Calculated properties

Formula, Space group, System, Functional, Work function [eV]
LuMg₂Rh₂, I4/mmm, (001) surface, r2SCAN, 3.07
NiCuIn3, P3m1, "(11-20) surface, no spin", r²SCAN+rVV10, 4.44
SmPd2Al3, P6/mmm, (20-21) surface, r2SCAN, 3.96
TaO (tantalum monoxide), Pm-3m, (310) surface, PBEsol, 3.60
Zr₅As₃O, P6₃/mcm, (10-11) surface, r2SCAN, 3.48
Sr₂NiSi₂, C2/m, "(20-1) surface, no spin", r2SCAN, 2.38
CsW₃Te₃, P6₃/m, (12-30) surface, r²SCAN+rVV10, 3.23
KNb₂AsS₂, P-6m2, (0001) surface, r²SCAN+rVV10, 2.22